Task: estimate the HLE17 result for Bi2O2Se (I4/mmm) (+3% shear strain between [001] and [110]).
Answer: theoretical band gap 0.9 eV

Q: What does DFT-PBEsol give for ZrTiSi (P4/nmm, no. 129)?
A: The bulk modulus is 142 GPa.